We ran GFN1-xTB (tight binding) on a neutral native tungsten interstitial in hexagonal WSe2 [P6_3/mmc, No. 194] (under -3% of biaxial strain in the (0001) plane, 24-atom cell) and found that its computed gap between filled and empty levels is 0.000 eV.
When the (010) surface of In2GaAl2P5 [Cm] (4.0 Å film) is calculated with PBE, the mean distance to the nearest neighbour is 2.352 Å, the distance between the film's outermost nuclei is 2.827 Å and the shortest distance between two atoms is 2.299 Å.
We ran PBEsol on bismuth incorporated on the silicon sublattice (site 3 of 3) in monoclinic Sn2Si3Ge5 [Cm, No. 8] (1 in 9) and found that its lattice constant a is 7.188 Å, its lattice constant b is 4.142 Å, its lattice constant c is 16.89 Å, its mean distance from the doped site to its 4 nearest neighbours is 2.757 Å and its change in volume per atom is 2.932 %.
When monoclinic HfZrO4 [P2_1, No. 4] is calculated with PBEsol, the lattice constant a is 5.113 Å, the lattice constant b is 5.194 Å, the lattice constant c is 5.279 Å, the density is 8.018 g/cm³, the mean distance to the nearest neighbour is 2.078 Å and the β of the conventional cell is 99.58 °.
We ran PET-OMAD-S (machine-learned potential) on Bi substituting for Te (next to 3 Sc) in ScSbSeTe2 [R3m] (1 in 14) (remark: doubtful: it includes the strain energy of another functional's geometry) and found that its substitution energy is 1.81 eV.
When a 2D sheet of 2H-WTe2 (2 layers) is calculated with r²SCAN, the electron affinity is 3.63 eV.
We ran PBE+D3 on a neutral zinc vacancy in trigonal Mg2ZnO3 [P-3m1, No. 164] (48-atom cell) and found that its net spin moment of the cell is 1.975 μB and its largest spin moment on one atom is 0.259 μB.
When the orthorhombic AuPb2Sn2(100) surface [Aea2, No. 41] (13.9 Å film) is calculated with PBE, the density of states within about 0.2 eV of the Fermi level is 0.500 states/eV per atom.